Computed values

ScPd6Si4 (space group P-6m2) by DFT (r2SCAN) → permittivity at 633 nm (ε1) 2.3, permittivity at 633 nm (ε2) 17
IrIn5 (space group Pmma) by DFT (r2SCAN) → permittivity at 633 nm (ε1) -12, permittivity at 633 nm (ε2) 35
Ti2Rh3Zn (space group P-3m1) by DFT (r2SCAN) → permittivity at 633 nm (ε1) 11, permittivity at 633 nm (ε2) 19
Zr (space group P6_3/mmc) by DFT (r2SCAN) → permittivity at 633 nm (ε1) -0.69, permittivity at 633 nm (ε2) 21
Ba4IrAuBr2 (space group P2/m) by r2SCAN+rVV10 → permittivity at 633 nm (ε1) 5.6, permittivity at 633 nm (ε2) 3.8
fcc Pr (space group Fm-3m) by DFT (r2SCAN) → permittivity at 633 nm (ε1) -9.9, permittivity at 633 nm (ε2) 17
Pd3CuAl2 (space group P4/mmm) by DFT (r2SCAN) → permittivity at 633 nm (ε1) -10, permittivity at 633 nm (ε2) 10
Ca2PdAl (space group R3m) by r2SCAN+rVV10 → permittivity at 633 nm (ε1) -8.9, permittivity at 633 nm (ε2) 4.4
RhPt5Zn4 (space group P4/mmm) by DFT (r2SCAN) → permittivity at 633 nm (ε1) -6.1, permittivity at 633 nm (ε2) 19
FrZn3F9 (space group P6/mmm) by DFT (r2SCAN) → permittivity at 633 nm (ε1) -0.99, permittivity at 633 nm (ε2) 1.2
YZrNi4Ga2 (space group P-6m2) by DFT (r2SCAN) → permittivity at 633 nm (ε1) -0.34, permittivity at 633 nm (ε2) 15
Rh2SnP (space group Pmmn) by DFT (r2SCAN) → permittivity at 633 nm (ε1) 2.6, permittivity at 633 nm (ε2) 18
NbCo2Rh (space group P4/mmm) by DFT (r2SCAN) → permittivity at 633 nm (ε1) 13, permittivity at 633 nm (ε2) 52
LiPdPtGa (space group I-4m2) by DFT (r2SCAN) → permittivity at 633 nm (ε1) -8.8, permittivity at 633 nm (ε2) 15
HfZrGe4 (space group Amm2) by DFT (r2SCAN) → permittivity at 633 nm (ε1) 6.5, permittivity at 633 nm (ε2) 28
TiPdGe (space group P-62m) by DFT (r2SCAN) → permittivity at 633 nm (ε1) 3.1, permittivity at 633 nm (ε2) 18
Mg6Rh2Cu (space group P-3m1) by DFT (r2SCAN) → permittivity at 633 nm (ε1) -4.0, permittivity at 633 nm (ε2) 13
B19 MgCd by DFT (r2SCAN) → permittivity at 633 nm (ε1) -36, permittivity at 633 nm (ε2) 24
Sr2Cu15Zn2 (space group R-3m) by DFT (r2SCAN) → permittivity at 633 nm (ε1) -12, permittivity at 633 nm (ε2) 9.0
Sc2Ni3Ru (space group P6_3/mmc) by DFT (r2SCAN) → permittivity at 633 nm (ε1) -2.0, permittivity at 633 nm (ε2) 30
YbBO2(OH) (space group P2_1/c) by DFT (r2SCAN) → permittivity at 633 nm (ε1) 2.4, permittivity at 633 nm (ε2) 2.3
Ca3Pt2 (space group R-3) by DFT (r2SCAN) → permittivity at 633 nm (ε1) -3.1, permittivity at 633 nm (ε2) 12
LaSnOS2 (space group P4/nmm) by DFT (r2SCAN) → permittivity at 633 nm (ε1) 5.1, permittivity at 633 nm (ε2) 5.2
Sr2Pt4GeSi3 (space group P-4m2) by DFT (r2SCAN) → permittivity at 633 nm (ε1) -12, permittivity at 633 nm (ε2) 13